Computed values

With DD-r2SCAN, we obtain for a N–Mg defect pair (N_{O}–Mg_{Si}) in α-quartz SiO2 (ground-state structure at each charge state q) (remark: the supercell may bias an open shell's anisotropy; not checked against measurements) a slope of the formation energy with tensile biaxial strain in the (001) plane (charge 0) of 125 meV/%, a slope of the formation energy with tensile strain under uniaxial stress along [100] (charge 0, minimum over orientations) of -85 meV/% and a slope of the formation energy with tensile strain under uniaxial stress along [100] (charge 0, maximum over orientations) of 188 meV/%. With DD-r2SCAN, we obtain for a Ta–La defect pair (Ta_{Hf}–La_{Hf}) in polar orthorhombic HfO2 (Pca21) (ground-state structure at each charge state q) (remark: the supercell may bias an open shell's anisotropy; not checked against measurements) a slope of the formation energy with tensile biaxial strain in the (001) plane (charge -1, Fermi level at the valence band top) of -263 meV/% and a slope of the formation energy with tensile strain under uniaxial stress along [100] (charge -1, Fermi level at the valence band top) of -64 meV/%. With DD-r2SCAN, we obtain for substitutional Ag on the In site (Ag_{In}) in bixbyite In2O3 (Ia-3) (ground-state structure at each charge state q) (remark: the supercell may bias an open shell's anisotropy; not checked against measurements) a slope of the formation energy with tensile biaxial strain in the (001) plane (charge +1, Fermi level at the valence band top, minimum over orientations) of -5 meV/%, a slope of the formation energy with tensile biaxial strain in the (001) plane (charge +1, Fermi level at the valence band top, maximum over orientations) of 46 meV/%, a slope of the formation energy with tensile strain under uniaxial stress along [110] (charge +1, Fermi level at the valence band top, minimum over orientations) of -14 meV/% and a slope of the formation energy with tensile strain under uniaxial stress along [110] (charge +1, Fermi level at the valence band top, maximum over orientations) of 46 meV/%. With DD-r2SCAN, we obtain for N on O's site next to interstitial H in Si2N2O (Cmc21) (in its lowest form at each charge) (remark: the supercell may bias an open shell's anisotropy; not checked against measurements) a slope of the formation energy with tensile biaxial strain in the (001) plane (charge +1, Fermi level at the valence band top) of 17 meV/% and a slope of the formation energy with tensile strain under uniaxial stress along [100] (charge +1, Fermi level at the valence band top) of 14 meV/%. With DD-r2SCAN, we obtain for Ni on Sn's site in rutile SnO2 (P42/mnm) (in its lowest form at each charge) (remark: the supercell may bias an open shell's anisotropy; not checked against measurements) a slope of the formation energy with tensile biaxial strain in the (001) plane (charge -2, Fermi level at the valence band top) of -43 meV/% and a slope of the formation energy with tensile strain under uniaxial stress along [100] (charge -2, Fermi level at the valence band top) of -9 meV/%. With DFT (r2SCAN), we obtain for Hf on Ge's site next to N on O's site in α-quartz GeO2 (P3121) (in its lowest form at each charge) (remark: the pair may not be bound; the supercell may bias an open shell's anisotropy; not checked against measurements) a slope of the formation energy with tensile biaxial strain in the (001) plane (charge 0) of -69 meV/%, a slope of the formation energy with tensile strain under uniaxial stress along [100] (charge 0, minimum over orientations) of -48 meV/% and a slope of the formation energy with tensile strain under uniaxial stress along [100] (charge 0, maximum over orientations) of 12 meV/%. Calculations on interstitial Ag in alpha-Al2O3 (R-3c) (in its lowest form at each charge) with hybrid DFT (HSE06) (remark: the supercell may bias an open shell's anisotropy; not checked against measurements) yield a slope of the formation energy with tensile biaxial strain in the (001) plane (charge +2, Fermi level at the valence band top) of -175 meV/%, a slope of the formation energy with tensile strain under uniaxial stress along [100] (charge +2, Fermi level at the valence band top, minimum over orientations) of -88 meV/% and a slope of the formation energy with tensile strain under uniaxial stress along [100] (charge +2, Fermi level at the valence band top, maximum over orientations) of -48 meV/%. Calculations on a vacancy–Ti defect pair (Vac_{N}–Ti_{Si}) in β-Si3N4 (P63/m) (ground-state structure at each charge state q) with DFT (r2SCAN) (remark: the supercell may bias an open shell's anisotropy; not checked against measurements) yield a slope of the formation energy with tensile biaxial strain in the (001) plane (charge 0) of -16 meV/%, a slope of the formation energy with tensile strain under uniaxial stress along [100] (charge 0, minimum over orientations) of -19 meV/% and a slope of the formation energy with tensile strain under uniaxial stress along [100] (charge 0, maximum over orientations) of 5 meV/%. Calculations on a Zr–Ca defect pair (Zr_{Y}–Ca_{Y}) in cubic Y2O3 (ground-state structure at each charge state q) with HSEsol (remark: the supercell may bias an open shell's anisotropy; not checked against measurements) yield a slope of the formation energy with tensile biaxial strain in the (001) plane (charge -1, Fermi level at the valence band top, minimum over orientations) of 11 meV/%, a slope of the formation energy with tensile biaxial strain in the (001) plane (charge -1, Fermi level at the valence band top, maximum over orientations) of 39 meV/%, a slope of the formation energy with tensile strain under uniaxial stress along [110] (charge -1, Fermi level at the valence band top, minimum over orientations) of -13 meV/% and a slope of the formation energy with tensile strain under uniaxial stress along [110] (charge -1, Fermi level at the valence band top, maximum over orientations) of 31 meV/%.